Computed values

gamma-MnS (P63mc, No. 186), magnetic ordering: 90° spiral by PBEsol -> mean nearest-neighbour distance 2.397 Å
orthorhombic AsTi2 (Pnma, No. 62), with the lattice vectors of Ti2P by r2SCAN -> mean nearest-neighbour distance 2.506 Å, mean distance d_avg of the 9 nearest atoms from the As site 2.583 Å
monoclinic Al2N5Sc2Y (C2/m, No. 12), (001) biaxial strain, ε_∥ = +1%, ε_⊥ = 0 by r2SCAN -> mean nearest-neighbour distance 2.144 Å, minimum first-shell coordination distance d_min of Sc 2.186 Å, longest Sc bond length in the first coordination shell 2.350 Å
CuAu-ordered CuInS2 (P-4m2), +1% uniaxial strain along [110], other dimensions held by HSE06 -> mean nearest-neighbour distance 2.383 Å, minimum first-shell coordination distance d_min of S 2.349 Å, longest S bond length in the first coordination shell 2.483 Å
orthorhombic ordered Mo0.25W0.75S2 (Imm2, No. 44), -1.5% strain along the [100] axis, no transverse cell relaxation by r2SCAN+D3(BJ) -> mean nearest-neighbour distance 2.395 Å, minimum first-shell coordination distance d_min of W 2.395 Å, longest W bond length in the first coordination shell 2.407 Å
orthorhombic AlGa6PSb6 (Imm2, No. 44), (001) biaxial strain, ε_∥ = -3%, ε_⊥ = 0 by HSE06 -> mean nearest-neighbour distance 2.525 Å, minimum first-shell coordination distance d_min of P 2.357 Å, longest P bond length in the first coordination shell 2.423 Å
monoclinic Al6As6BiIn2Sb (Cm, No. 8), sheared by +1.5% between the [100] and [010] axes by HSE06 -> mean nearest-neighbour distance 2.515 Å, minimum first-shell coordination distance d_min of As 2.451 Å, longest As bond length in the first coordination shell 2.651 Å
Ge2Zn2S3Te (Cm), on the lattice of Ge2Sn2S3Te by PBEsol -> mean nearest-neighbour distance 2.409 Å, mean distance d_avg of the 6 nearest atoms from the Zn site 2.718 Å